Simulation summary

NaP₅W₄ (P6₃/mmc) by DFT-PBE => net moment 0.0 μB/atom
OSe₃W (C2/c) by r2SCAN+rVV10 => net moment 0.0 μB/atom
CaLaNi₃ (Aem2) by DFT-r2SCAN => net moment 0.0 μB/atom
InNiY (P-62m) by DFT-r2SCAN => net moment 0.0 μB/atom
BaH₂O₂ (Cm) by r2SCAN+rVV10 => net moment 0.0 μB/atom
CeGe₂Mn₂ (I4/mmm) by DFT-r2SCAN => net moment 0.0 μB/atom; vs observed: saturation moment per atom = 0.62 μB (ThCr2Si2 type, powder, 4.2 K, at 20 kOe, Faraday method)
Li3BN2 (P42/mnm) by r2SCAN+rVV10 => net moment 0.0 μB/atom
LuPa₉ (P4/nmm) by DFT-PBEsol => net moment 0.0 μB/atom
CuS₄ScZn₂ (P3m1) by DFT-r2SCAN => net moment 0.0 μB/atom
wurtzite-derived Mg₂N₃P by DFT-r2SCAN => net moment 0.0 μB/atom
CaNi₂Pr₂ (P4/mbm) by DFT-r2SCAN (remark: 4f moments left out) => net moment 0.0 μB/atom
BiBrO₂Pb (Cmcm) by HSE06+D3 => net moment 0.0 μB/atom